| Crystal | Space group | System | Method | Result |
|---|---|---|---|---|
| orthorhombic V3B4 | Immm, No. 71 | +2% uniaxial strain along [100] | r2SCAN | longest V bond length in the first coordination shell 2.340 Å; average transverse strain -0.326 % |
| V2Al3 | C2/m | +1% uniaxial strain along [001] | r2SCAN | longest V bond length in the first coordination shell 2.743 Å; average transverse strain -0.279 % |
| orthorhombic V2Ni | Fmmm, No. 69 | +2% biaxial strain in the (010) plane | r2SCAN | longest V bond length in the first coordination shell 2.836 Å; relative change in the (010) interplanar spacing -2.430 % |
| paramontroseite vanadium dioxide | - | -2% biaxial strain in the (001) plane | r2SCAN | longest V bond length in the first coordination shell 2.095 Å; relative change in the (001) interplanar spacing 1.764 % |